First-principles data

NbAs (niobium monoarsenide) (I41md), [100], [001] shear strain component = +1.8% by DFT (r2SCAN) -> lowest optical phonon at the zone centre (negative if imaginary) 147.9 cm⁻¹
La2NiAg intermetallic (R3m) by hybrid DFT (HSE06) -> theoretical band gap 0.00 eV
InGaZnO4 (R3m), +2% uniaxial strain along [0001] by PBEsol0 -> theoretical smallest direct gap 3.528 eV [lab value: unstrained InGaZnO4 (R-3m): band gap = 3.5 eV (single crystal)]
Zn4HgSe2Te3 (R3m), uniaxially strained by +2.4% along [11-20] by GW (G0W0 from r²SCAN) -> theoretical smallest direct gap 0.617 eV
ZnCd5S3Se3 (R3) by MACE-MPA-0 (machine-learned potential) -> formation energy -0.64 eV per atom
ZnCd4In2S8 (zinc cadmium indium sulfide) (I-4m2) by PET-OMAD-S (machine-learned potential) -> elastic Debye temperature 233.9 K
MgCd2Hg2Te5 (magnesium cadmium mercury telluride) (R3m), (0001)-plane biaxial strain: +1% by DFT (PBEsol) -> lowest optical phonon at the zone centre (negative if imaginary) 16.81 cm⁻¹
Zr3TaC (zirconium tantalum carbide) (Pm-3m), using the Ti3TaC cell parameters by DFT (PBEsol) -> lowest optical phonon at the zone centre (negative if imaginary) 174.5 cm⁻¹